Calculated properties

Within r2SCAN+rVV10, one Cr atom on free-standing pristine graphene, at 4% biaxial tension (at its energetically most favourable site) (remark: the spin state depends on the k-mesh) is found to have a Hirshfeld atomic spin moment, Cr of 5.04 μB and a M_tot of 5.36 μB.